Calculated properties

We ran PET-MAD-S 1.6 (machine-learned potential) on In₇PAs₄Sb₂ (#160) and found that its modulus of rigidity (Hill average) is 23.73 GPa, its Hill-averaged Young's modulus is 61.85 GPa, its c11 is 87.71 GPa, its c12 is 36.50 GPa, its c13 is 30.93 GPa and its c33 is 99.36 GPa.